Relaxed structures from a DFT study of an O vacancy near the interface of HfSiO4 on Si(001)

They can include metastable forms and reference structures, such as a clean host or a free molecule. Learned potentials proposed many of the starting structures, and made any amorphous part.

A reaction's end (H5Hf19O87Si123, charge +1), relaxed in r2SCAN:
234
Lattice="10.8885 0 0 0 10.8885 0 -1.2979 0.0441 32.6726" pbc="T T T"
O 9.283 1.41 0.096
O 1.225 3.922 0.067
O 3.617 6.788 0.053
Si 4.865 5.754 0.406
Si 0.274 5.209 0.466
Si 5.688 10.258 0.52
Si 8.134 2.485 0.574
Si 10.395 0.348 0.683
Si 2.299 2.861 0.74
Si 2.596 7.9 0.742
Si 7.473 8.643 0.652
Si 9.339 4.166 1.711
Si 6.535 1.252 1.784
Si 6.474 6.858 1.791
Si 3.879 4.13 1.88
Si 3.873 9.518 1.871
Si 9.236 9.569 1.886
Si 1.063 1.41 2.06
Si 1.134 6.712 2.069
Si 7.907 5.473 3.084
Si 5.218 2.682 3.155
Si 10.59 8.165 3.229
Si 2.485 10.872 3.239
Si 7.9 0.023 3.289
Si 10.591 2.843 3.289
Si 5.15 8.132 3.29
Si 2.538 5.406 3.379
Si 6.58 4.083 4.506
Si 3.826 1.378 4.578
Si 9.249 1.423 4.617
Si 9.21 6.808 4.563
Si 1.1 9.517 4.584
Si 6.525 9.528 4.62
Si 1.097 4.096 4.683
Si 3.84 6.813 4.702
Si 10.63 0.026 5.931
Si 5.162 0.016 5.963
Si 2.455 2.701 5.984
Si 7.89 2.764 5.963
Si 5.232 5.421 5.953
Si 10.592 5.483 5.964
Si 2.439 8.185 5.995
Si 7.879 8.16 5.967
Si 1.085 1.352 7.348
Si 6.525 1.391 7.309
Si 3.828 4.089 7.306
Si 9.248 4.112 7.341
Si 1.061 6.833 7.332
Si 9.258 9.549 7.289
Si 3.799 9.554 7.349
Si 6.54 6.797 7.354
Si 7.885 0.013 8.648
Si -0.284 2.733 8.694
Si 5.174 2.744 8.677
Si 2.449 5.46 8.65
Si 7.896 5.454 8.729
Si -0.29 8.201 8.677
Si 5.157 8.172 8.7
Si 2.436 10.897 8.727
Si 3.823 1.397 10.04
Si 9.211 1.367 10.039
Si 1.102 4.11 10.028
Si 6.537 9.551 10.041
Si 6.506 4.094 10.077
Si 3.772 6.813 10.057
Si 9.251 6.852 10.056
Si 1.059 9.524 10.073
Si 5.172 0.031 11.395
Si 7.839 2.699 11.43
Si 2.485 2.774 11.391
Si -0.256 5.489 11.377
Si 5.138 5.471 11.43
Si 2.412 8.16 11.445
Si 7.879 8.194 11.428
Si -0.329 10.887 11.396
Si 1.095 1.374 12.643
Si 9.237 4.122 12.664
Si 3.813 9.557 12.736
Si 3.807 4.12 12.837
Si 1.056 6.803 12.843
Si 6.488 6.85 12.784
Si 9.214 9.551 12.824
Si 6.468 1.353 12.855
Si -0.238 2.765 13.926
Si 2.416 0.031 14.03
Si 7.864 5.428 14.048
Si 5.116 2.735 14.245
Si 2.45 5.472 14.226
Si -0.338 8.165 14.192
Si 5.145 8.256 14.168
Si 7.817 10.86 14.224
Si 9.298 1.456 15.272
Si 1.025 4.039 15.441
Si 1.12 9.559 15.442
Si 3.626 1.376 15.536
Si 6.557 4.114 15.527
Si 9.091 6.82 15.492
Si 3.829 6.877 15.575
Si 6.479 9.517 15.725
Si -0.181 0.198 16.616
Si 8.289 3.005 16.695
Si -0.511 5.278 16.658
Si 5.604 5.885 16.728
Si 1.96 2.439 16.91
Si 7.293 7.562 16.893
Si 2.689 8.503 16.872
Si 4.838 10.803 16.885
O 9.325 4.161 17.278
O 0.833 1.27 17.436
O 3.785 9.639 17.6
H 9.893 10.362 17.626
O 0.324 6.053 17.825
O 7.994 2.068 17.992
H 5.257 5.499 18.119
O 5.253 0.875 18.165
O 2.034 8.136 18.344
O 2.288 2.954 18.414
O 7.581 7.564 18.512
Hf 0.556 7.111 19.419
O 3.064 0.608 19.657
Si 4.678 1.028 19.664
Hf 8.725 1.752 19.738
O 9.9 8.522 19.732
O -0.402 0.475 19.844
Hf 1.367 1.962 19.922
Hf 3.141 9.397 19.888
O 9.702 5.809 20.069
O 4.163 7.74 20.103
O -0.286 3.148 20.184
O 4.144 4.991 20.228
O 7.518 0.394 20.262
O 4.888 2.457 20.37
Hf 8.171 7.311 20.368
O 1.216 9.286 20.357
Si -0.317 9.841 20.479
O 5.182 10.586 20.5
O 8.227 3.493 20.607
O 1.939 6.423 20.625
Si 9.607 4.323 20.805
Si 3.562 6.397 20.792
Si 3.922 3.606 21.048
O 2.411 3.105 21.07
O 7.572 9.026 21.271
Si 6.614 10.404 21.437
O 6.844 6.344 21.555
O 1.421 0.825 22.036
O -0.823 9.931 21.985
O 3.204 9.736 22.057
O 4.068 6.52 22.34
O 9.223 7.329 22.346
O 9.864 4.679 22.37
O 6.998 0.665 22.573
O 4.25 4.023 22.604
O 5.764 9.366 22.668
Si 2.755 0.256 22.813
O 6.473 3.326 23.025
O 3.947 1.281 23.077
Hf 6.01 5.387 23.144
Si 9.491 5.994 23.27
Hf 7.392 8.116 23.259
Hf 4.125 8.281 23.349
Si 7.304 1.993 23.408
H 8.667 2.45 23.534
Hf 0.074 10.771 23.491
O 7.987 5.91 23.931
O 2.09 7.822 23.953
O 5.751 7.206 24.058
Hf 4.569 2.824 24.196
O 2.079 10.683 24.245
O -0.143 6.23 24.271
O 9.544 0.738 24.374
O 7.886 9.267 24.692
O 6.356 1.666 24.8
Si 1.32 6.669 24.835
O 2.325 5.4 25.009
O -0.061 9.478 25.031
O 5.447 4.58 25.146
O 3.985 8.933 25.267
O 3.045 2.981 25.431
Hf 9.107 10.252 25.842
Hf 1.879 9.215 25.887
Si 2.511 4.307 26.197
O 1.247 7.404 26.289
O 5.064 0.051 26.391
Si 6.164 1.203 26.379
Si 4.673 9.4 26.666
O 7.537 0.601 26.933
O -0.985 1.105 27.015
O 1.07 4.225 26.956
O 5.678 2.551 27.06
Hf 5.719 4.517 27.165
O 5.865 8.474 27.218
O 1.137 10.427 27.284
O 3.58 4.656 27.407
O 9.082 9.091 27.46
O 3.365 9.307 27.599
O 7.657 4.722 27.7
Si 0.282 0.698 27.884
O 1.252 1.94 28.351
O 5.207 6.233 28.531
Hf 8.473 1.063 28.712
Si 5.874 7.719 28.691
Hf 0.635 4.042 28.8
O 9.597 3.173 28.869
O 3.722 0.843 29.041
Si 8.682 4.582 28.953
Si 8.552 8.85 28.955
O -0.876 5.574 29.061
O 7.453 7.647 29.092
O -0.522 0.319 29.273
O 5.297 3.854 29.44
Si 2.458 1.668 29.52
O 7.908 10.234 29.491
O 1.653 5.676 29.644
O 7.149 2.062 29.681
Hf 3.704 5.076 29.654
O 4.957 8.538 29.715
O 2.492 3.283 29.848
Hf 3.431 9.803 29.773
O -1 8.498 29.871
O 1.718 8.739 29.971
O 7.754 4.52 30.293
Si 6.561 3.389 30.36
Hf 0.233 6.983 30.437
O 1.743 0.589 30.526
Hf 0.291 10.071 30.777
O 4.016 5.385 31.548
O 3.938 10.313 31.634
O -0.923 6.079 31.73
O 6.128 3.146 31.892
H 6.584 8.305 31.945
O 0.44 8.401 32.083
O -0.936 10.804 32.071
H 1.669 2.187 32.304

A reaction's end (H5Hf19O87Si123, charge +1), relaxed in r2SCAN:
234
Lattice="10.8885 0 0 0 10.8885 0 -1.2979 0.0441 32.6726" pbc="T T T"
O 9.237 1.439 0.116
O 1.205 3.948 0.059
O 3.58 6.818 0.056
Si 4.816 5.78 0.446
Si 0.243 5.226 0.464
Si 5.633 10.258 0.471
Si 8.094 2.505 0.625
Si 7.43 8.654 0.628
Si 10.347 0.361 0.669
Si 2.277 2.891 0.744
Si 2.546 7.93 0.725
Si 9.319 4.183 1.731
Si 6.485 1.247 1.779
Si 6.446 6.878 1.797
Si 3.841 4.153 1.906
Si 3.839 9.533 1.857
Si 9.196 9.578 1.872
Si 1.037 1.417 2.037
Si 1.101 6.731 2.062
Si 7.885 5.492 3.092
Si 5.19 2.693 3.159
Si 10.558 8.181 3.223
Si 2.462 10.891 3.23
Si 7.865 0.028 3.282
Si 10.576 2.847 3.288
Si 5.122 8.154 3.287
Si 2.504 5.433 3.388
Si 6.564 4.09 4.507
Si 3.806 1.387 4.58
Si 9.228 1.426 4.609
Si 9.192 6.822 4.567
Si 1.082 9.528 4.575
Si 6.504 9.536 4.623
Si 1.079 4.103 4.686
Si 3.823 6.829 4.704
Si 10.617 0.034 5.927
Si 5.149 0.026 5.964
Si 2.444 2.712 5.987
Si 7.88 2.77 5.963
Si 5.219 5.431 5.952
Si 10.577 5.491 5.964
Si 2.425 8.199 5.994
Si 7.865 8.17 5.971
Si 1.08 1.357 7.347
Si 6.521 1.392 7.31
Si 3.824 4.093 7.308
Si 9.244 4.116 7.342
Si 1.056 6.836 7.328
Si 9.255 9.551 7.289
Si 6.535 6.8 7.356
Si 3.795 9.56 7.35
Si 7.887 0.014 8.65
Si 2.446 5.465 8.649
Si 2.439 0.016 8.727
Si -0.28 2.74 8.695
Si 5.174 2.746 8.679
Si 7.897 5.457 8.731
Si -0.289 8.201 8.677
Si 5.159 8.178 8.701
Si 3.832 1.396 10.049
Si 9.222 1.367 10.036
Si 1.112 4.111 10.035
Si 6.551 9.544 10.046
Si 6.516 4.088 10.076
Si 3.778 6.812 10.052
Si 9.261 6.847 10.061
Si 1.07 9.524 10.067
Si 5.197 0.034 11.399
Si 7.857 2.697 11.43
Si 2.498 2.776 11.401
Si -0.246 5.484 11.389
Si 5.148 5.466 11.418
Si 2.427 8.162 11.44
Si 7.897 8.186 11.439
Si -0.311 10.89 11.387
Si 1.105 1.374 12.647
Si 9.254 4.107 12.681
Si 3.84 9.551 12.727
Si 3.841 4.115 12.841
Si 1.078 6.804 12.84
Si 6.506 6.821 12.779
Si 9.244 9.556 12.82
Si 6.505 1.35 12.865
Si 2.451 0.036 14.012
Si -0.231 2.743 13.954
Si 7.862 5.389 14.066
Si 5.18 8.241 14.148
Si 2.477 5.469 14.214
Si -0.308 8.174 14.188
Si 7.869 10.863 14.237
Si 5.17 2.742 14.258
Si 9.335 1.438 15.351
Si 1.064 4.027 15.429
Si 1.173 9.568 15.426
Si 3.683 1.368 15.514
Si 9.1 6.816 15.451
Si 6.619 4.058 15.61
Si 3.878 6.859 15.554
Si 6.535 9.486 15.696
Si -0.49 5.288 16.596
Si -0.09 0.196 16.657
Si 5.636 5.866 16.734
Si 2.768 8.515 16.819
Si 4.921 10.788 16.837
Si 2.045 2.448 16.89
Si 8.374 2.958 16.854
Si 7.329 7.537 16.899
O 9.374 4.202 17.293
O 0.936 1.28 17.448
O 3.875 9.632 17.558
O 0.339 6.164 17.688
H 10.029 10.33 17.677
O 5.392 0.829 18.119
H 5.257 5.528 18.128
O 8.236 2.072 18.204
O 2.11 8.183 18.29
O 2.425 2.995 18.372
O 7.625 7.536 18.524
Hf 0.598 7.171 19.3
O 3.177 0.63 19.611
Si 4.803 0.995 19.61
O 9.922 8.559 19.767
Hf 3.223 9.395 19.845
O -0.31 0.48 19.876
Hf 1.521 2.061 19.911
Hf 8.84 1.752 20.039
O 9.81 5.89 20.017
O -0.116 3.261 20.105
O 4.153 7.706 20.12
O 4.302 5.018 20.246
O 5.09 2.43 20.278
O 1.291 9.243 20.317
O 7.565 0.393 20.42
O 1.924 6.249 20.353
Hf 8.237 7.286 20.371
O 5.236 10.515 20.449
Si -0.218 9.843 20.479
O 8.347 3.633 20.607
Si 9.757 4.401 20.715
Si 3.5 6.343 20.746
Si 4.198 3.599 21.015
O 2.669 3.121 21.083
O 7.626 8.979 21.298
Si 6.615 10.33 21.463
O 7.027 6.232 21.675
O 1.509 0.882 21.864
O -0.625 9.91 22.042
O 3.239 9.73 22.051
O 9.682 1.805 22.34
O -0.852 4.697 22.304
O 3.616 6.517 22.334
O 9.291 7.324 22.383
O 4.799 3.919 22.526
O 5.734 9.16 22.584
Si 2.776 0.263 22.725
O 6.796 0.493 22.704
H 9.598 2.715 22.659
O 3.913 1.338 23.022
Hf -0.029 0.377 23.229
Si 9.664 5.989 23.237
Hf 7.35 7.993 23.206
Hf 6.486 5.069 23.347
Hf 4.11 8.152 23.309
O 6.948 2.973 23.596
Si 7.363 1.378 23.939
O 5.747 6.949 23.928
O 8.251 5.765 24.04
O 2.048 8.004 24.009
O 1.921 10.847 24.093
Hf 4.642 2.751 24.224
O 0.024 6.155 24.221
O 7.846 9.166 24.657
Si 1.307 6.846 24.89
O -0.326 10.242 24.927
O 5.865 1.23 24.993
O 3.989 9.166 25.146
O 5.547 4.506 25.219
O 3.032 3.179 25.301
O 2.428 5.729 25.261
Hf 1.792 9.441 25.74
Hf 8.804 10.384 25.818
Si 2.515 4.422 26.214
O 0.884 7.747 26.172
Si 5.893 1.088 26.631
Si 4.52 9.235 26.678
O 9.796 1.21 26.939
O 1.048 4.278 26.922
O 7.403 0.704 27.039
O 4.998 10.733 27.019
O 5.667 8.171 27.069
O 1.206 10.691 27.145
O 5.459 2.514 27.163
Hf 5.667 4.465 27.246
O 8.929 9.22 27.399
O 3.55 4.642 27.472
O 3.131 9.086 27.479
O 7.603 4.671 27.747
Si 0.198 0.804 27.782
O 1.123 2.032 28.382
Si 5.803 7.668 28.636
O 5.178 6.166 28.661
Hf 8.428 1.111 28.753
Hf 0.586 4.104 28.776
O 9.556 3.188 28.924
Si 8.474 8.904 28.918
O 3.541 0.863 29.038
Si 8.628 4.583 29.002
O 7.387 7.69 29.005
O -0.56 0.285 29.148
O -0.944 5.596 29.056
O 5.23 3.814 29.513
O 7.868 10.271 29.527
Si 2.308 1.707 29.56
O 1.601 5.722 29.64
O 4.91 8.613 29.566
Hf 3.65 5.057 29.719
Hf 3.352 9.816 29.713
O 7.117 2.08 29.761
O -1.065 8.505 29.79
O 2.395 3.317 29.889
O 1.638 8.789 29.934
O 7.697 4.547 30.338
Si 6.511 3.407 30.43
Hf 0.166 7.014 30.422
O 1.593 0.665 30.587
Hf 0.203 10.103 30.736
O 3.97 5.386 31.596
O 3.86 10.288 31.58
O -0.97 6.099 31.723
H 6.542 8.3 31.925
O 6.078 3.185 31.959
O -1.046 10.822 32.014
O 0.391 8.43 32.056
H 1.681 2.234 32.321

A reaction's end (H5Hf19O87Si123, charge +1), relaxed in r2SCAN:
234
Lattice="10.8885 0 0 0 10.8885 0 -1.2979 0.0441 32.6726" pbc="T T T"
O 1.202 3.965 0.036
O 3.581 6.833 0.049
O 9.233 1.443 0.107
Si 0.238 5.241 0.444
Si 4.811 5.792 0.442
Si 5.626 10.265 0.442
Si 8.092 2.51 0.614
Si 7.424 8.662 0.613
Si 10.343 0.364 0.657
Si 2.27 2.906 0.727
Si 2.54 7.946 0.702
Si 9.315 4.193 1.715
Si 6.477 1.253 1.762
Si 6.444 6.889 1.789
Si 3.834 9.546 1.837
Si 3.833 4.163 1.896
Si 9.188 9.585 1.862
Si 1.033 1.427 2.02
Si 1.097 6.746 2.043
Si 5.184 2.699 3.145
Si 7.881 5.499 3.081
Si 2.458 0.013 3.215
Si 10.551 8.188 3.211
Si 7.855 0.036 3.27
Si 10.57 2.854 3.274
Si 5.115 8.166 3.272
Si 2.495 5.444 3.374
Si 6.558 4.096 4.495
Si 3.8 1.394 4.569
Si 9.222 1.433 4.596
Si 9.187 6.827 4.557
Si 1.077 9.536 4.561
Si 6.497 9.543 4.613
Si 1.072 4.11 4.673
Si 3.817 6.837 4.691
Si 10.61 0.04 5.915
Si 5.212 5.437 5.939
Si 5.141 0.032 5.955
Si 2.437 2.719 5.975
Si 7.873 2.775 5.952
Si 10.571 5.495 5.955
Si 2.419 8.206 5.983
Si 7.859 8.175 5.96
Si 1.074 1.362 7.337
Si 6.515 1.396 7.301
Si 3.818 4.098 7.298
Si 9.237 4.119 7.334
Si 1.051 6.839 7.319
Si 6.528 6.804 7.346
Si 3.788 9.564 7.342
Si 9.249 9.555 7.279
Si 7.881 0.017 8.642
Si 2.44 5.467 8.642
Si 2.432 0.019 8.719
Si -0.287 2.742 8.688
Si 5.168 2.749 8.67
Si 7.889 5.46 8.722
Si -0.295 8.204 8.669
Si 5.151 8.18 8.693
Si 3.825 1.398 10.041
Si 9.215 1.368 10.03
Si 1.106 4.111 10.029
Si 3.772 6.814 10.046
Si 6.544 9.545 10.04
Si 6.51 4.089 10.069
Si 9.256 6.848 10.053
Si 1.063 9.525 10.061
Si 5.189 0.034 11.393
Si 7.849 2.696 11.425
Si 2.491 2.774 11.396
Si -0.253 5.483 11.383
Si 5.141 5.465 11.412
Si 2.42 8.163 11.435
Si 7.891 8.185 11.431
Si -0.318 10.889 11.384
Si 1.099 1.371 12.646
Si 9.248 4.105 12.677
Si 3.834 9.551 12.724
Si 3.834 4.112 12.837
Si 1.071 6.802 12.835
Si 6.502 6.817 12.772
Si 9.238 9.552 12.816
Si 6.496 1.348 12.861
Si 2.443 0.031 14.015
Si -0.239 2.74 13.952
Si 7.855 5.385 14.063
Si 5.177 8.237 14.14
Si 2.469 5.465 14.209
Si -0.316 8.168 14.188
Si 7.86 10.858 14.232
Si 5.161 2.738 14.256
Si 9.327 1.431 15.346
Si 1.056 4.026 15.428
Si 1.165 9.558 15.43
Si 3.672 1.368 15.517
Si 9.093 6.807 15.452
Si 3.877 6.853 15.543
Si 6.614 4.053 15.609
Si 6.529 9.478 15.694
Si -0.501 5.279 16.602
Si -0.1 0.189 16.656
Si 5.629 5.861 16.733
Si 2.764 8.498 16.817
Si 4.911 10.779 16.828
Si 2.028 2.447 16.896
Si 8.364 2.944 16.854
Si 7.326 7.528 16.903
O 9.372 4.182 17.296
O 0.923 1.277 17.443
O 3.864 9.626 17.558
O 0.322 6.157 17.698
H 10.02 10.324 17.677
O 5.385 0.811 18.115
H 5.24 5.525 18.125
O 8.216 2.05 18.198
O 2.135 8.141 18.295
O 2.399 3.006 18.377
O 7.632 7.521 18.526
Hf 0.603 7.152 19.314
O 3.17 0.638 19.623
Si 4.796 0.995 19.602
O 9.924 8.545 19.781
Hf 3.218 9.39 19.832
O -0.341 0.464 19.886
Hf 1.533 2.088 19.948
Hf 8.836 1.761 20.045
O 9.83 5.872 20.047
O 5.113 2.43 20.249
O -0.125 3.23 20.215
O 4.159 7.72 20.186
O 4.345 5.034 20.295
O 1.291 9.244 20.286
O 1.942 6.233 20.358
Hf 8.255 7.264 20.373
O 5.224 10.513 20.449
O 7.516 0.438 20.492
Si -0.216 9.833 20.492
O 8.334 3.65 20.561
Si 9.739 4.394 20.786
Si 3.507 6.341 20.787
Si 4.254 3.595 21.027
O 2.713 3.144 21.094
O 7.602 8.971 21.287
Si 6.596 10.308 21.449
O 7.061 6.209 21.677
O 1.442 0.932 21.873
O 3.202 9.751 22.039
O -0.565 9.863 22.069
O 9.362 1.626 22.284
O 9.988 4.743 22.357
O 3.594 6.515 22.376
O 9.299 7.37 22.374
O 4.917 3.85 22.53
O 5.748 9.282 22.627
Si 2.726 0.287 22.702
O 6.863 0.579 22.787
O 3.885 1.355 22.925
Hf 7.369 7.998 23.221
Hf -0.098 0.387 23.253
Hf 6.568 5.029 23.347
Si 9.665 6.054 23.261
Hf 4.111 8.181 23.303
Si 8.185 1.693 23.465
O 7.418 3.135 23.463
H 6.273 0.413 23.557
O 5.746 6.981 23.893
O 2.084 8.028 24.027
O 8.244 5.943 24.09
O 1.909 10.895 24.092
Hf 4.504 2.736 24.25
O 0.033 6.221 24.231
O 7.824 9.292 24.587
Si 1.331 6.874 24.904
O -0.274 10.173 24.93
O 5.615 1.255 24.979
O 4.02 9.227 25.129
O 5.578 4.389 25.166
O 2.919 3.161 25.327
O 2.43 5.729 25.251
Hf 1.797 9.479 25.736
Hf 8.84 10.432 25.782
Si 2.473 4.441 26.228
O 0.933 7.766 26.196
Si 5.877 1.104 26.562
Si 4.553 9.247 26.664
O 7.449 0.817 26.869
O -1.055 1.235 26.898
O 1.013 4.339 26.945
O 5.633 8.102 27.026
O 5.149 10.677 27.09
O 5.476 2.497 27.222
Hf 5.66 4.432 27.238
O 1.209 10.693 27.177
O 8.94 9.229 27.329
O 3.546 4.642 27.454
O 3.155 9.137 27.459
O 7.589 4.684 27.729
Si 0.206 0.83 27.781
O 1.127 2.063 28.369
Si 5.796 7.652 28.605
Hf 8.406 1.155 28.665
O 5.183 6.147 28.664
Hf 0.572 4.125 28.796
Si 8.466 8.928 28.849
O 9.542 3.211 28.897
O 7.387 7.707 28.949
O 3.534 0.878 29.017
Si 8.614 4.604 28.985
O -0.961 5.619 29.048
O -0.593 0.337 29.135
O 7.832 10.306 29.403
Si 2.309 1.727 29.549
O 5.218 3.813 29.51
O 4.902 8.6 29.534
O 1.592 5.743 29.646
O 7.125 2.095 29.736
Hf 3.649 5.069 29.721
Hf 3.354 9.823 29.672
O -1.085 8.544 29.751
O 2.394 3.335 29.889
O 1.624 8.817 29.898
O 7.685 4.562 30.322
Si 6.508 3.411 30.416
Hf 0.147 7.044 30.396
O 1.578 0.692 30.57
Hf 0.191 10.129 30.705
O 3.856 10.292 31.55
O 3.971 5.396 31.594
O -0.976 6.122 31.706
O 6.079 3.184 31.944
H 6.542 8.302 31.912
O 0.394 8.447 32.025
O -1.057 10.817 32
H 1.678 2.248 32.308

A reaction's end (H5Hf19O87Si123, charge +1), relaxed in r2SCAN:
234
Lattice="10.8885 0 0 0 10.8885 0 -1.2979 0.0441 32.6726" pbc="T T T"
O 1.206 3.981 0.028
O 3.561 6.862 0.029
O 9.225 1.477 0.127
Si 0.251 5.262 0.45
Si 4.8 5.829 0.443
Si 5.627 10.282 0.449
Si 10.338 0.387 0.642
Si 7.423 8.679 0.614
Si 8.098 2.544 0.666
Si 2.275 2.927 0.73
Si 2.537 7.983 0.706
Si 9.333 4.22 1.742
Si 6.473 1.271 1.773
Si 6.439 6.91 1.793
Si 3.84 9.566 1.848
Si 3.833 4.189 1.896
Si 9.192 9.602 1.853
Si 1.037 1.438 2.009
Si 1.101 6.77 2.046
Si 5.179 2.72 3.149
Si 7.878 5.52 3.088
Si 2.456 0.029 3.218
Si 10.548 8.205 3.211
Si 7.858 0.048 3.27
Si 10.582 2.864 3.28
Si 5.117 8.182 3.282
Si 2.497 5.465 3.377
Si 6.558 4.111 4.498
Si 3.798 1.411 4.572
Si 9.224 1.445 4.597
Si 9.185 6.846 4.561
Si 1.076 9.55 4.562
Si 6.501 9.557 4.617
Si 1.079 4.124 4.677
Si 3.818 6.852 4.697
Si 10.609 0.051 5.917
Si 5.211 5.448 5.943
Si 5.141 0.046 5.954
Si 2.438 2.732 5.982
Si 7.873 2.786 5.951
Si 10.569 5.507 5.953
Si 2.416 8.218 5.984
Si 7.858 8.188 5.966
Si 1.072 1.372 7.338
Si 6.515 1.407 7.301
Si 3.82 4.108 7.302
Si 9.236 4.129 7.333
Si 1.049 6.849 7.318
Si 6.527 6.814 7.349
Si 3.788 9.575 7.341
Si 9.249 9.566 7.283
Si 7.878 0.025 8.642
Si 2.436 5.475 8.641
Si 2.429 0.027 8.718
Si -0.291 2.75 8.687
Si 5.167 2.756 8.672
Si 7.887 5.466 8.722
Si -0.297 8.21 8.669
Si 5.148 8.188 8.692
Si 3.823 1.403 10.039
Si 9.213 1.374 10.029
Si 1.103 4.117 10.026
Si 3.768 6.82 10.044
Si 6.541 9.551 10.037
Si 6.508 4.095 10.07
Si 9.253 6.854 10.051
Si 1.062 9.53 10.06
Si 5.185 0.036 11.391
Si 7.845 2.698 11.424
Si 2.487 2.777 11.393
Si -0.257 5.486 11.379
Si 5.135 5.468 11.409
Si 2.417 8.166 11.434
Si 7.886 8.188 11.428
Si -0.322 10.892 11.381
Si 1.098 1.371 12.642
Si 9.245 4.106 12.672
Si 3.831 9.553 12.723
Si 3.829 4.113 12.833
Si 1.066 6.802 12.831
Si 6.495 6.82 12.767
Si 9.232 9.555 12.811
Si 6.491 1.348 12.859
Si -0.242 2.738 13.946
Si 2.44 0.031 14.014
Si 7.846 5.383 14.052
Si 5.172 8.235 14.139
Si 2.463 5.462 14.205
Si -0.322 8.169 14.179
Si 7.853 10.856 14.23
Si 5.153 2.735 14.253
Si 9.321 1.431 15.338
Si 1.053 4.017 15.423
Si 9.085 6.806 15.434
Si 1.158 9.556 15.422
Si 3.672 1.361 15.521
Si 3.865 6.851 15.538
Si 6.607 4.05 15.599
Si 6.524 9.474 15.694
Si -0.11 0.183 16.646
Si -0.509 5.276 16.579
Si 5.618 5.855 16.721
Si 8.358 2.945 16.845
Si 2.752 8.494 16.817
Si 4.905 10.766 16.837
Si 2.023 2.436 16.897
Si 7.32 7.516 16.891
O 9.36 4.189 17.276
O 0.914 1.266 17.434
O 3.856 9.611 17.548
O 0.313 6.158 17.669
H 10.004 10.315 17.659
O 5.377 0.78 18.131
H 5.232 5.516 18.114
O 8.216 2.054 18.184
O 2.109 8.141 18.285
O 2.394 2.985 18.378
O 7.628 7.486 18.511
Hf 0.592 7.126 19.3
O 3.16 0.607 19.626
Si 4.794 0.956 19.623
O 9.905 8.509 19.763
O -0.351 0.426 19.872
Hf 1.522 2.054 19.943
Hf 3.207 9.365 19.858
Hf 8.813 1.712 20.037
O 9.823 5.836 20.036
O 4.148 7.681 20.13
O -0.129 3.198 20.195
O 5.102 2.401 20.255
O 4.336 5.002 20.284
O 1.933 6.185 20.313
O 1.27 9.2 20.293
O 7.51 0.35 20.367
Hf 8.25 7.233 20.357
Si -0.237 9.796 20.478
O 5.203 10.488 20.489
O 8.327 3.614 20.577
Si 9.738 4.354 20.777
Si 3.493 6.315 20.751
Si 4.236 3.566 21.02
O 2.698 3.108 21.093
O 7.58 8.918 21.275
Si 6.615 10.305 21.47
O 7.061 6.157 21.688
O 1.401 0.889 21.87
O 3.164 9.696 22.051
O -0.606 9.813 22.052
O 9.32 1.581 22.272
O -0.864 4.706 22.344
O 3.545 6.519 22.337
O 9.282 7.315 22.382
O 4.894 3.823 22.522
O 5.715 9.155 22.608
Si 2.672 0.23 22.704
O 6.905 0.46 22.726
O 3.826 1.298 22.946
Hf -0.174 0.349 23.227
Hf 7.298 7.892 23.161
Hf 6.586 4.919 23.343
Si 9.665 6 23.258
Hf 4.112 8.123 23.323
Si 8.024 1.493 23.37
O 7.317 2.99 23.472
O 5.705 6.865 23.887
O 8.254 5.813 24.083
O 2.068 7.991 24.064
O 1.84 10.841 24.09
Hf 4.529 2.645 24.212
O 0.02 6.177 24.256
O 7.776 9.029 24.677
Si 1.314 6.833 24.933
O -0.36 10.134 24.931
O 5.599 1.262 25.08
O 5.605 4.328 25.202
O 3.991 9.24 25.151
O 2.963 3.12 25.34
O 2.423 5.694 25.281
Hf 1.792 9.443 25.716
Hf 8.718 10.318 25.665
Si 2.501 4.392 26.234
O 0.93 7.735 26.228
H -0.918 2.329 26.395
Si 5.923 1.109 26.625
Si 4.55 9.274 26.674
O -0.922 1.462 26.817
O 7.528 0.838 26.9
O 1.025 4.281 26.955
O 5.589 8.084 27.023
O 1.181 10.734 27.101
Hf 5.685 4.407 27.226
O 5.242 10.649 27.159
O 5.597 2.474 27.381
O 8.943 9.334 27.367
O 3.56 4.596 27.476
O 3.151 9.205 27.481
O 7.621 4.686 27.73
Si 0.284 0.89 27.786
O 1.189 2.091 28.393
Si 5.792 7.642 28.592
Hf 8.345 1.152 28.748
O 5.212 6.126 28.66
Hf 0.605 4.155 28.827
O 9.559 3.211 28.888
O 7.387 7.727 28.922
Si 8.463 8.948 28.858
O -0.615 0.364 29.033
Si 8.633 4.612 28.99
O 3.55 0.885 29.074
O -0.936 5.622 29.061
O 4.893 8.566 29.546
O 7.827 10.305 29.48
Si 2.339 1.747 29.609
O 5.234 3.814 29.582
O 1.614 5.768 29.643
Hf 3.687 5.077 29.73
Hf 3.365 9.811 29.681
O -1.084 8.556 29.75
O 7.143 2.085 29.877
O 2.408 3.354 29.947
O 1.614 8.836 29.893
O 7.715 4.573 30.333
Hf 0.175 7.07 30.406
Si 6.525 3.443 30.486
O 1.533 0.718 30.575
Hf 0.162 10.146 30.687
O 3.976 5.442 31.599
O 3.844 10.297 31.558
O -0.947 6.152 31.713
H 6.532 8.316 31.911
O -1.1 10.871 31.944
O 6.092 3.268 32.015
O 0.391 8.51 32.029
H 1.692 2.27 32.317
